First-principles data

Crystal & Space group & System & Theory & Result \\
\hline
Ru2Co3Ni intermetallic & Pm & neutral Ru vacancy defect (VRu) (site 2 of 4), 36-atom simulation cell & PBEsol & electronic density of states near the Fermi level (within about 0.4 eV) 1.301 states/eV per atom; spin polarization ratio near the Fermi energy -13.39 %; total spin magnetic moment of the cell 27.29 μB; largest atomic spin magnetic moment 1.713 μB \\
Al5AsN4 & Cm & neutral N vacancy defect (VN) (site 1 of 2), 30-atom simulation cell & r2SCAN & electronic density of states near the Fermi level (within about 0.4 eV) 0.088 states/eV per atom \\
TaW3Mo2 intermetallic & P4/mmm & - & LDA & electronic density of states near the Fermi level (within about 0.4 eV) 0.468 states/eV per atom \\
WFeCo2 intermetallic & P4/mmm & - & HSEsol & electronic density of states near the Fermi level (within about 0.4 eV) 0.292 states/eV per atom \\
YTaAl intermetallic & P4/nmm & - & r2SCAN+SOC & electronic density of states near the Fermi level (within about 0.4 eV) 0.779 states/eV per atom \\
AuGa2MnRh2Ti2 & P-4m2 & - & TM & electronic density of states near the Fermi level (within about 0.4 eV) 0.440 states/eV per atom \\
VPd9Sn2 intermetallic & P4/mmm & - & LDA & electronic density of states near the Fermi level (within about 0.4 eV) 0.590 states/eV per atom; spin polarization ratio near the Fermi energy 43.04 %; largest atomic spin magnetic moment 1.056 μB \\
WGe2 (tungsten digermanide) & I4/mmm & substitutional Sb impurity at the Ge site (SbGe), substituted fraction x = 1/18 & r2SCAN+SOC & electronic density of states near the Fermi level (within about 0.4 eV) 0.235 states/eV per atom \\